Crystal	Space group	System	Functional	Calculated band gap [eV]	experimental value
monoclinic RbKAs<sub>2</sub>F<sub>8</sub>	C2, #5	-	M11-L	5.25	-
tetragonal Ca<sub>2</sub>AlN<sub>4</sub>	I4/mmm, #139	at the lattice parameters of Ca<sub>2</sub>AlO<sub>4</sub>	DFT-LDA	0.00	-
cubic aluminium nitride	F-43m, #216	-1.5% axial strain along [111] at fixed cross-section	HSE	4.56	unstrained AlN (zincblende, F-43m): band gap 5.34 eV
Cd2GeSiAs4	I-4	at 3 GPa	DD-r2SCANH	1.24	-